compound, symmetry, system, theory, remark, result
Se4SnTe, "C2/m, monoclinic", -, r2SCAN+D3(BJ), -, density 5.766 g/cm³; mean distance to the nearest neighbour 2.738 Å; lattice constant a 14.11 Å; lattice constant b 3.885 Å; lattice constant c 6.713 Å; β of the conventional cell 118.4 °
HfTe, P-6m2, at 8 GPa, DFT-HSE06, -, volume 21.7 Å³/atom
Cs2RbKCl4, P2/m, -, DFT-PBEsol, -, shear modulus (Hill average) 7.64 GPa; Young's modulus (Hill average) 19.73 GPa; highest zone-centre vibration of the computed cell 144.2 cm⁻¹; Poisson's ratio (Hill average) 0.291; longitudinal speed of sound in a polycrystal 2.935 km/s; transverse speed of sound in a polycrystal 1.594 km/s
Sc3ZnAl2, P4/mmm, -1.5% biaxial strain in the (110) plane, rSCAN, -, density of states within about 0.2 eV of the Fermi level 0.496 states/eV per atom
ordered Mg0.5Cd0.5S, "P3m1, trigonal", -, optB86b-vdW, -, calculated smallest direct gap 1.911 eV
S6Sn3Te2W, "P3m1, trigonal", -, HSE12s, -, calculated band gap 0.00 eV
Ti2BC, Amm2, -, rVV10, -, volume 10.0 Å³/atom
GaBAsSb, Cc, -, DFT-PBEsol, -, volume 19.9 Å³/atom
AlBeInSe4, "I-4, tetragonal", -, DFT-PBEsol, -, hole mass (harmonic mean over directions) 0.347 m_e; shear modulus (Hill average) 25.22 GPa; Young's modulus (Hill average) 63.66 GPa; elastic constant C11 65.09 GPa; elastic constant C12 30.65 GPa
CuMo2Ti, "F-43m, cubic", -, DFT-r2SCAN, -, calculated band gap 0.00 eV
HfPtSi, "Imm2, orthorhombic", -, DFT-r2SCAN, -, energy of formation -1.11 eV/atom
HgPb3Se4, "P4/mmm, tetragonal", -, PET-OMat-S (machine-learned potential), -, elastic constant C44 12.94 GPa; Poisson's ratio (Hill average) 0.303; longitudinal speed of sound in a polycrystal 3.008 km/s; transverse speed of sound in a polycrystal 1.599 km/s; elastic Debye temperature 173.7 K
KSnBr3, R3c, -, DFT-PBEsol, -, elastic constant C33 20.30 GPa; elastic constant C44 8.37 GPa; highest zone-centre vibration of the computed cell 148.3 cm⁻¹; Poisson's ratio (Hill average) 0.379; longitudinal speed of sound in a polycrystal 2.636 km/s; transverse speed of sound in a polycrystal 1.165 km/s
Zr3Rh, Pm-3n, -, r2SCAN+SOC, -, energy of formation -0.34 eV/atom
C4Ta2VW, "Pmm2, orthorhombic", -, DFT (LDA), -, density of states within about 0.2 eV of the Fermi level 0.756 states/eV per atom
Pt3Si, "I4/mcm, tetragonal", -, r2SCAN+SOC, -, calculated band gap 0.00 eV
Ba3NiO4, "R-3c, rhombohedral", "+2.4% uniaxial strain along [11-20], other dimensions held", DFT-HSE06, without LO-TO splitting, top optical phonon 682 cm-1
wurtzite AlN, P63mc, "-3.6% biaxial strain in the (10-10) plane, other dimensions held", DFT-r2SCAN, -, "energy relative to the unstrained cell 46.10 meV/atom; mean in-plane stress, positive in tension -20.66 GPa"
MgPb3S3Se, "R3m, rhombohedral", -, DFT-PBEsol, -, lowest optical phonon at the zone centre (negative if imaginary) 40.77 cm⁻¹; mean lattice thermal conductivity at 300 K 0.975 W/(m K); lattice thermal conductivity across the c axis at 300 K 0.946 W/(m K); lattice thermal conductivity along the c axis at 300 K 1.033 W/(m K); mean lattice thermal conductivity at 300 K with a single isotope of each element 0.976 W/(m K)
As3I4PTe4, "P3m1, trigonal", -, r2SCAN+rVV10, doubtful: it includes the strain energy of another functional's geometry, energy of mixing from TeAsI and TePI in the P3m1 structure -0.9 meV/atom
AlB2P2Sb, "P3m1, trigonal", -, PET-MAD-S 1.6 (machine-learned potential), -, volume 16.6 Å³/atom
As2BaBeSr, "Cmc2_1, orthorhombic", -, DFT-HSE06, -, calculated band gap 0.29 eV
Al3N2P, I-4m2, -, r2SCAN+D3(BJ), -, calculated band gap 0.51 eV
AuSb, "Cmcm, orthorhombic", -, DFT-r2SCAN, -, phonon-limited resistivity at 300 K 15.7 μΩ cm